DFT results

Calculations on a self-supporting film (orientation (001), thickness 0.59 nm) of tantalum arsenide (TaAs) [I41md, No. 109] (thickness: 4 atomic layers, termination: asymmetric (Ta on top), top-side adsorbate: ordered H at 8.4 atoms/nm², temperature: 300 K, transport axis: in-plane <100> with the higher conductance) with RPBE on rescaled r2SCAN geometries (remark: not checked against measurements; functionals differ widely on its moments) yield a G_ball/W (ΔE_F = -0.2 eV) of 4.22 G₀/nm, a G_ball/W (ΔE_F = -0.1 eV) of 4.24 G₀/nm, a G_ball/W (ΔE_F = +0.1 eV) of 4.07 G₀/nm and a G_ball/W (ΔE_F = +0.2 eV) of 3.26 G₀/nm.